Formula & System & Method & Remark & O 1s binding energy shift relative to O bonded to 2 H in gas-phase H$_2$O [eV] \\
\hline
amorphous InGaZnO$_4$ surface with OH at an areal density of 6.9 nm⁻² & O atom (in AlClHO; bonded to H and Al, and to Zn of the surface) of the adsorbed product of the step O-AlMeCl* + H2O → O-AlCl(OH)* + CH4 (earlier: AlMe2Cl monomer binds at O-H and loses Me as CH4), coverage 0.86 per nm² & HSE06 ΔSCF on r²SCAN+rVV10 geometries & not checked against measurements; one small patch, and a learned potential made the glass; the surface is metastable, as it has a lower form; the product may have lower forms & -2.70 \\